Computed values

PBEsol ΔSCF on r²SCAN+rVV10 geometries run on adsorbate-free Co(0001), surface Co atom (bonded to 9 Co, and to Mo of the adsorbate; 0.2 Å below the adsorbate-free surface's top heavy atom) beside the adsorbed product of the step MoOCl4 → MoOCl3* + Cl*, at a coverage of 1.19/nm² (remark: its lab check passed, but had no case like this; its calibration, in a metal, may not carry over; the product may have lower forms; about the mean of a spin-split line) finished: Co 2p3/2 BE (vs. EF, one-point calibration to experiment) = 778.49 eV